Computed values

| crystal | space group | system | theory | result |
|---|---|---|---|---|
| Sn(TeO3)2 | P21/c | gap: G0W0 | derived from HSE06, and from the Bethe-Salpeter equation (on r2SCAN's bands, from G0W0's gap), with any spin-orbit correction | photon energy of the first bright exciton, with its try's spin-orbit shift 4.92 eV |
| monoclinic Bi2MgCs4 | P21/c | - | r2SCAN | formation energy -0.51 eV/atom |